1. GaAl3P4 [P-43m]: DFT-r2SCAN D_calc 2.78 g/cm3, decomposition energy ΔEd (compound minus competing phases) 3 meV atom⁻¹, E_coh 4.08 eV/atom
2. ZrWSi [P-62m, hexagonal]: DFT-PBEsol theoretical band gap Eg 0.0 eV
3. junction between Hg0.375Cd0.625S0.3125Te0.6875 and Hg0.375Cd0.625Se0.5625Te0.4375, (001) orientation, at the in-plane lattice constant of CdTe: HSE06 + spin-orbit coupling conduction-band offset (Hg0.375Cd0.625Se0.5625Te0.4375 minus Hg0.375Cd0.625S0.3125Te0.6875) -0.133 eV, valence-band offset (Hg0.375Cd0.625S0.3125Te0.6875 minus Hg0.375Cd0.625Se0.5625Te0.4375) 0.0773 eV, theoretical bandgap of Hg0.375Cd0.625S0.3125Te0.6875 0.472 eV, theoretical bandgap of Hg0.375Cd0.625Se0.5625Te0.4375 0.416 eV
4. SrTl(100) [Pm-3m] deposited on CuInO2(01-12) [R-3m]: r²SCAN+rVV10 (remark: this method failed a lab check: work of separation) separation work 1.49 J m-2
5. I4mm Pb2ZrTiO6(110) [perovskite (100)] on Ibam Ba2ZnAs2(110): r²SCAN+rVV10 with HSE06 band edges valence-band offset (Pb2ZrTiO6 minus Ba2ZnAs2) -2.94 eV
6. AlNbO4(110) [C2/m] with a GaS(0001) [P6_3/mmc] overlayer, coincidence cell 2: r²SCAN+rVV10 with HSE06 band edges valence-band offset (GaS minus AlNbO4) 1.96 eV, conduction-band offset (GaS minus AlNbO4) -0.879 eV
7. Gd2BiO2(101) [I4/mmm]/In4Sn3O12(001) [P-1] stack: r²SCAN+rVV10 with HSE06 band edges (remark: this method failed a lab check: a barrier's change between two metals on one substrate; 4f levels left out) barrier height ΦBn -0.321 eV, barrier height ΦBp 3.10 eV
8. P213 PtAl(110) on F-43m BAs(110): r²SCAN+rVV10 (remark: this method failed a lab check: work of separation) separation work 2.31 J m-2
9. Pt3Rh–amorphous HfO2 interface: r²SCAN with HSE06 band edges (remark: a learned potential made the glass; doubtful) barrier height ΦBp 2.81 eV
10. IrO2(100) [P4_2/mnm] deposited on Be(0001) [P6_3/mmc]: r²SCAN+rVV10 separation work 6.18 J m-2, d_min (film–substrate) 1.52 angstrom, junction contact potential 0.693 eV
11. BiGaGe7O18 [P4_2nm, tetragonal]: DFT-r2SCAN volume 10 Å3/atom
12. Ti3VC4 [R-3m, rhombohedral], partner: MgO(001): DFT-r2SCAN Wad on MgO(001) (r2SCAN) 1.77 J m-2, wetting ratio on MgO(001) (r2SCAN) 0.56, interfacial excess energy per unit area in contact with MgO(001) at the r²SCAN level 0.91 J m-2
13. AgAu–amorphous Al2O3 interface: DFT-r2SCAN (remark: a learned potential made the glass; this method failed a lab check: effective work function on HfO₂) eWF 4.36 eV
14. Fm-3m TiN(100) on P-3m1 MgBr2(0001): r²SCAN+rVV10 d_min (film–substrate) 3.28 angstrom, potential step due to the interface dipole 0.255 eV
15. MgS(100) [Fm-3m] deposited on Tm2O2S(01-11) [P-3m1]: r²SCAN+rVV10 separation work 1.19 J m-2, d_min (film–substrate) 2.04 angstrom, potential step due to the interface dipole 0.0977 eV
16. HfTaC2 [Fd-3m, cubic]: DFT-r2SCAN volume 12 Å3/atom
17. GaAs0.6875Sb0.3125/In0.125Al0.0625Ga0.8125As0.6875Sb0.3125 on AlAs0.875Sb0.125(001): HSE06 + spin-orbit coupling conduction-band offset (In0.125Al0.0625Ga0.8125As0.6875Sb0.3125 minus GaAs0.6875Sb0.3125) -0.0432 eV, valence-band offset (GaAs0.6875Sb0.3125 minus In0.125Al0.0625Ga0.8125As0.6875Sb0.3125) -0.0431 eV, theoretical bandgap of GaAs0.6875Sb0.3125 0.862 eV, theoretical bandgap of In0.125Al0.0625Ga0.8125As0.6875Sb0.3125 0.775 eV
18. sulfurous anhydride (SO2) [Aea2, orthorhombic]: r²SCAN+rVV10 magnetic moment per atom 0.0 Bohr magnetons per atom
19. BaSe(100) [Fm-3m] deposited on Na2Se(110) [Fm-3m], coincidence cell 2: r²SCAN+rVV10 separation work 0.368 J m-2, d_min (film–substrate) 2.89 angstrom, potential step due to the interface dipole -0.168 eV
20. Mg6CdZnO8 [P4/mmm, tetragonal]: DFT-r2SCAN shear modulus G 105 GPa, E 261 GPa
21. monolayer HfS2/Pb(111) interface: r²SCAN+rVV10 with HSE06 band edges (remark: this method failed a lab check: a barrier's change between two contacts, against spectra) barrier height ΦBn 0.250 eV, barrier height ΦBp 1.80 eV
22. Al3Sc(111) on Al-ended LiAlO2(101) (γ-LiAlO2 structure): r²SCAN+rVV10 (remark: this method failed a lab check: a work of adhesion's change between two substrates) ideal work of separation (W_sep) 1.58 J m-2, work of adhesion Wad (at most 2γ_metal) 1.58 J m-2, contact angle 87.1 °
23. ScTaNi2Al2 [C2/m, monoclinic]: DFT-r2SCAN D_calc 7.55 g/cm3, E_coh 5.27 eV/atom, density of states at the Fermi energy 0.656 per eV per atom
24. CuScO2(10-10) [P6_3/mmc] deposited on CaO2(001) [I4/mmm]: r²SCAN+rVV10 separation work 0.798 J m-2, d_min (film–substrate) 2.19 angstrom, potential step due to the interface dipole 1.02 eV
25. I41/amd TiO2(101) on Cmc21 K2S3(100): r²SCAN+rVV10 separation work 0.619 J m-2, d_min (film–substrate) 2.45 angstrom, potential step due to the interface dipole -0.120 eV
26. SrF2(110) [Fm-3m] deposited on LaCuOSe(102) [P4/nmm]: r²SCAN+rVV10 separation work 0.727 J m-2, d_min (film–substrate) 2.37 angstrom, potential step due to the interface dipole -1.21 eV
27. LaNi2(110) [Fd-3m] deposited on Sr2SnS4(100) [Ama2]: r²SCAN+rVV10 (remark: this method failed a lab check: work of separation) separation work 2.14 J m-2
28. Ca4PtPb3 [P4/mmm, tetragonal]: DFT-r2SCAN D_calc 7.46 g/cm3, decomposition energy ΔEd (compound minus competing phases) 19 meV atom⁻¹, E_coh 3.53 eV/atom, density of states at the Fermi energy 0.33 per eV per atom
29. Ta3N [Fddd, orthorhombic]: DFT-r2SCAN K0 259 GPa
30. WS2(0001) [P6_3/mmc] deposited on SnO(001) [P4/nmm]: r²SCAN+rVV10 separation work 0.273 J m-2, d_min (film–substrate) 3.76 angstrom, potential step due to the interface dipole 0.109 eV
31. ZrOS(100) [P2_13] with a MgAl2O4(100) [Fd-3m] overlayer, coincidence cell 2: r²SCAN+rVV10 with HSE06 band edges valence-band offset (MgAl2O4 minus ZrOS) -1.55 eV, conduction-band offset (MgAl2O4 minus ZrOS) 2.24 eV
32. junction between Ge0.28125Si0.71875 and Ge0.5Si0.5, (001) orientation, at the in-plane lattice constant of Si0.625Ge0.375: HSE06 + spin-orbit coupling conduction-band offset (Ge0.5Si0.5 minus Ge0.28125Si0.71875) 0.191 eV, valence-band offset (Ge0.28125Si0.71875 minus Ge0.5Si0.5) -0.185 eV, theoretical bandgap of Ge0.28125Si0.71875 0.959 eV, theoretical bandgap of Ge0.5Si0.5 0.965 eV